crystal, symmetry, theory, remark, result
Ni₄CuAl₃, P4/mmm, DFT (PBEsol), -, formation energy per atom -0.5 eV/atom
LaF₂Cl, R3̄m, r2SCAN+D3(BJ), without LO-TO splitting, top zone-centre optical mode 384 cm-1